First-principles data

| Formula | Space group | Case | Method | Remark | Result |
|---|---|---|---|---|---|
| alpha-tantalum hemicarbide | P$\bar{3}$m1 | - | r2SCAN+D4 | - | net magnetic moment 0.00 μB/atom |
| InSbF$_{6}$ | R$\bar{3}$ | (11$\bar{2}$0) surface | r2SCAN+rVV10 | - | surface energy 0.19 J/m2 |
| CaGa4O7 | C2/c | temperature: 300 | PBEsol | - | lattice thermal conductivity in its best direction at 300 K by the Boltzmann equation in PBEsol 7.69 W/(m K); mean lattice thermal conductivity with one isotope of each element at 300 K by the Boltzmann equation in PBEsol 5.74 W/(m K); share of the heat-carrying phonons' scattering that is by four-phonon collisions at 300 K by the Boltzmann equation in PBEsol 11.0 %; free path beyond which half of the heat is carried at 300 K by the Boltzmann equation in PBEsol 30.0 nm; lattice thermal conductivity along a at 300 K by the Boltzmann equation in PBEsol 4.84 W/(m K); lattice thermal conductivity along b at 300 K by the Boltzmann equation in PBEsol 4.66 W/(m K) |
| CuGa$_{2}$AsTe$_{2}$ | I$\bar{4}$m2 | (101) surface | r2SCAN | may be polar | surface energy 0.54 J/m2 |
| MgZn3Se4 | I-42m | wavelength: 589 | HSE06 with independent particles, at long wavelengths | - | long-wave refractive index by independent particles on HSE06's bands 2.31; long-wave birefringence by independent particles on HSE06's bands 0.000 |
| K$_{2}$CdGeTe$_{4}$ | I$\bar{4}$2m | - | r2SCAN+rVV10 with the gap of HSE06, with independent particles | - | highest principal long-wave refractive index 2.88; energy of the single oscillator that stands for its dispersion 4.0 eV |
| Ag$_{2}$BeSiSe$_{4}$ | I$\bar{4}$ | - | r2SCAN+rVV10 | - | shear modulus 16 GPa; Young's modulus 44 GPa |
| NaSi$_{2}$N$_{3}$ | Cmc2$_{1}$ | - | r2SCAN | - | lattice thermal conductivity along a at 300 K by the Boltzmann equation in r2SCAN 34.16 W/(m K); lattice thermal conductivity along b at 300 K by the Boltzmann equation in r2SCAN 39.92 W/(m K); lattice thermal conductivity along c at 300 K by the Boltzmann equation in r2SCAN 42.20 W/(m K); free path beyond which half of the heat is carried at 300 K by the Boltzmann equation in r2SCAN 189.7 nm; mean lattice thermal conductivity with one isotope of each element at 300 K by the Boltzmann equation in r2SCAN 38.97 W/(m K); share of the heat-carrying phonons' scattering that is by four-phonon collisions at 300 K by the Boltzmann equation in r2SCAN 5.3 % |
| Ag3SiS4 | Pmn21 | - | r2SCAN | - | density 4.62 g/cm³; energy above competing phases 31 meV/atom; cohesive energy 3.48 eV/atom; states at Fermi level 0.68 per eV per atom |
| KCuO | I4/mmm | - | r2SCAN | - | net magnetic moment 0.00 μB/atom |
| K2ZnSi2O6 | C2221 | - | r2SCAN | - | density 3.13 g/cm³; energy above competing phases -17 meV/atom; cohesive energy 5.24 eV/atom |
| HfZr4C5 | I4/mmm | (112) surface | r2SCAN | - | work function 3.73 eV |
| chalcopyrite silver aluminium selenide | - | - | r2SCANh | - | net magnetic moment 0.00 μB/atom |
| CsSbTeO$_{6}$ | Imma | - | r2SCAN | - | volume 14.9 Å³/atom |
| CaC2-type barium peroxide | - | - | an optimally tuned hybrid (PBE-based, with a spin-orbit correction) | - | theoretical excess of the least direct gap over the band gap, by the optimally tuned hybrid 0.00 eV |
| Hf$_{4}$PdC$_{3}$ | R$\bar{3}$m | - | r2SCAN+rVV10 | - | net magnetic moment 0.00 μB/atom |